With DFT (LDA), we obtain for ordered Ta$_{0.5}$Nb$_{0.5}$P (C2, No. 5) (ordered Imm2 structure) (remark: doubtful: it includes the strain energy of another functional's geometry) an energy measured from that of the Pc ordering with an unlike-pair fraction of 38% of -0.731 meV/atom.